{"compound": "GeSe", "space_group": "Imm2, orthorhombic", "method": "r2SCAN+rVV10", "avg. Bader charge (Ge) [e]": 0.70, "avg. Bader charge (Se) [e]": -0.70}
{"compound": "ScPtAs", "space_group": "F4̄3m, cubic", "method": "DFT (r2SCAN)", "Pugh ratio (K/G)": 2.57, "speed of longitudinal sound waves [km s⁻¹]": 4.67, "transverse elastic wave velocity v_t [km s⁻¹]": 2.36, "average sound speed v_avg [km s⁻¹]": 2.65, "Debye temperature [K]": 294, "κ_ph,min [W/(m K)]": 0.73}
{"compound": "Cs₂SrCeO₄", "space_group": "P2/m, monoclinic", "method": "r2SCAN shifted to the HSE06 gap", "RI at 589 nm (42° from the c axis)": 1.88, "RI at 589 nm (along b)": 1.95, "589 nm refractive index along an indicatrix axis inclined at 24° to a": 2.00}
{"compound": "Li₃GaGeO₅", "space_group": "Pna2₁, orthorhombic", "method": "DFT (r2SCAN)", "distance between the nearest germanium and oxygen atoms [angstrom]": 1.72, "distance between the nearest gallium and oxygen atoms [angstrom]": 1.83, "distance between the nearest lithium and oxygen atoms [angstrom]": 1.89}
{"compound": "PdAuBi₄", "space_group": "I4/mcm, tetragonal", "method": "r2SCAN+rVV10", "real part of the dielectric constant at a wavelength of 633 nm": -7.7, "imaginary part of the dielectric function at 633 nm": 31}
{"compound": "Tb₆FeBi₂", "space_group": "P6̄2m, hexagonal", "method": "r2SCAN+rVV10", "Bader volume averaged over Tb sites [Å³]": 22.8, "Bader volume averaged over Fe sites [Å³]": 32.0, "Bader volume averaged over Bi sites [Å³]": 41.1}
{"compound": "Pt₅AuZn₄", "space_group": "P4/mmm, tetragonal", "method": "DFT (r2SCAN)", "elastic stiffness constant C11 [GPa]": 304, "elastic stiffness constant C12 [GPa]": 122, "elastic stiffness constant C13 [GPa]": 179, "elastic stiffness constant C33 [GPa]": 225, "elastic stiffness constant C44 [GPa]": 76.3, "elastic stiffness constant C66 [GPa]": 54.3}
{"compound": "YRh₃Ge₂", "space_group": "Imma, orthorhombic", "method": "DFT (r2SCAN)", "cell volume per atom [Å^3/atom]": 17}
{"compound": "Cu₃MnV₄O₁₄", "space_group": "P1, triclinic", "method": "r2SCAN+U", "elastic stiffness constant C45 [GPa]": -10.3, "elastic stiffness constant C46 [GPa]": 2.1, "elastic stiffness constant C56 [GPa]": 2.9}
{"compound": "VNiPt₃", "space_group": "C2/c, monoclinic", "method": "DFT (r2SCAN)", "net magnetic moment μ [μ_B/atom]": 0.0}
{"compound": "MgPtAuIn", "space_group": "P4mm, tetragonal", "method": "DFT (r2SCAN)", "optical reflectivity R at 450 nm [%]": 62, "optical reflectivity R at 550 nm [%]": 73, "optical reflectivity R at 633 nm [%]": 70, "optical reflectivity R at 650 nm [%]": 70}
{"compound": "Cs₃RbCd₂Ge₂", "space_group": "Pm, monoclinic", "method": "hybrid DFT (HSE06)", "calculated minimum direct band gap [eV]": 0.61, "calculated energy gap including spin-orbit interaction [eV]": 0.61}
{"compound": "NaRuF6", "space_group": "R-3", "method": "DFT (r2SCAN)", "E_hull [meV/atom]": 0.0, "E_coh per atom [eV atom⁻¹]": 3.91, "volumetric mass density [g/cc]": 3.39}
{"compound": "ScPt6Zn5", "space_group": "Cmmm", "method": "DFT (r2SCAN)", "N(E_F) including spin-orbit coupling [per eV per atom]": 0.26, "SOC-corrected cohesive energy [eV atom⁻¹]": 4.26}
{"compound": "Zn₂Sn₃O₈", "space_group": "C2/m, monoclinic", "system": "Mössbauer hyperfine parameters of 119Sn", "method": "DFT (r2SCAN)", "average Mössbauer isomer shift (IS) referenced to CaSnO₃ or SnO₂ [mm/s]": 0.23}
{"compound": "ZrGeTeSe₃", "space_group": "Cmc2₁, orthorhombic", "method": "r2SCAN+rVV10 shifted to the HSE06 gap", "calculated onset energy in excess of the band gap E_g [eV]": 0.26, "lowest photon energy with direct absorption coefficient α_dir ≥ 10 μm⁻¹ [eV]": 1.56, "optical absorption coefficient for vertical transitions at a wavelength of 589 nm [per μm]": 14, "ideal solar cell efficiency η (thickness L = 0.5 μm, direct absorption) [%]": 24.0}